First-principles data

[RPBE ΔSCF on r2SCAN+rVV10 geometries] bare C54-TiSi2(001), surface Ti atom (bonded to H and 8 Si, and to Si of the adsorbate; level with the adsorbate-free surface's top heavy atom) beside reacted SiH2I2 (split into SiH2 (on Si and Ti) and 2 × I (on Ti)), coverage 0.64 per nm² (remark: its lab check passed, but had no case like this; the thin slab distorts; the surface is metastable, as it has a lower form; its calibration, in a metal, may not carry over; other products may be lower): core-level Ti 2p3/2 binding energy (from the Fermi level, calibrated to one measured line) = 453.85 eV
[RPBE ΔSCF on r2SCAN+rVV10 geometries] bare TiN(100), surface Ti atom (bonded to 5 N, and to F of the adsorbate; level with the adsorbate-free surface's top heavy atom; Ti-N 2.08 to 2.18 Å, Ti-adsorbate F 2.07 Å; one of 2 alike) beside intact adsorbed WF6, coverage 0.86 per nm² (remark: its lab check passed, but had no case like this; its calibration, in a metal, may not carry over): core-level Ti 2p3/2 binding energy (from the Fermi level, calibrated to one measured line) = 454.84 eV